{"compound": "BiPb2ScO6", "space_group": "Amm2, No. 38", "system": "at the lattice parameters of ScPb2TaO6", "method": "TPSS", "remark": "doubtful: the gap is so narrow that the bands may be crossed or inverted", "computed smallest direct gap [eV]": 0.120}
{"compound": "CdSe5", "space_group": "Pmn21, No. 31", "method": "HSE06@PBE", "computed smallest direct gap [eV]": 1.164}
{"compound": "SrNa4Te2F2", "space_group": "P4/mmm, No. 123", "method": "PBE+D3(BJ)", "computed smallest direct gap [eV]": 0.841}
{"compound": "MgCsBr3", "space_group": "P63/mmc, No. 194", "method": "HSE06@PBE", "computed smallest direct gap [eV]": 5.406}